First-principles data

InTe in Fm-3m, at p = 2 GPa by PBE+D3 (remark: without LO-TO splitting) -> highest Γ-point phonon frequency 92 cm^-1